Calculated properties

BaCd [Pm-3m] by r2SCAN meta-GGA → Im ε_inter at ħω = 3 eV 3.4, Im ε_inter at ħω = 5 eV 2.1
NaAg₂HCl₄ [No. 42] by r2SCAN meta-GGA → 4d-projected electron count per Ag site in the occupied bands 9.9, centre of gravity of the occupied Ag 4d states with respect to the top of the valence band -2.44 eV, 1s-projected electron count per H site in the occupied bands 0.5, centre of gravity of the occupied H 1s states with respect to the top of the valence band -7.24 eV, 3p-projected electron count per Cl site in the occupied bands 5.6, centre of gravity of the occupied Cl 3p states with respect to the top of the valence band -3.50 eV
TiCrP [No. 62] by r2SCAN meta-GGA → first-neighbor distance r(Cr–P) 2.37 Å, first-neighbor distance r(Ti–P) 2.53 Å
C₁₁H₁₅N₃O₂ [No. 15] by r2SCAN+rVV10 → 2p-projected electron count per C site in the occupied bands 2.7, centre of gravity of the occupied C 2p states with respect to the top of the valence band -5.70 eV, 1s-projected electron count per H site in the occupied bands 0.7, centre of gravity of the occupied H 1s states with respect to the top of the valence band -5.63 eV, 2p-projected electron count per O site in the occupied bands 4.6, centre of gravity of the occupied O 2p states with respect to the top of the valence band -3.68 eV